First-principles data

Crystal & Space group & System & Functional & Lowest optical phonon frequency at Γ (imaginary shown as negative) [1/cm] \\
\hline
rhombohedral Na₂NiO₂ & R-3m, No. 166 & - & PBEsol & 117.3 \\
orthorhombic Li₃Ti₃Ir₃SnSi₂ & Imm2, No. 44 & +2.25% biaxial strain in (100), no Poisson relaxation & r2SCAN & 95.18 \\